First-principles data

compound  system  functional  remark  apparent activation energy relative to the separated reactants [eV]
amorphous SiO2 with 4.1 OH/nm²  reaction CF3C2H4SH → C3H4F3S* + H* (by S-H scission, opening one of the surface's Si-O bonds), 1.45 nm² cell  ωB97M-V//r2SCAN+rVV10 with a CCSD(T) cluster correction  r2SCAN+rVV10 missed its lab check on barriers; a lower path may exist; one patch of a glass that a learned potential made; the slab has a lower form  1.04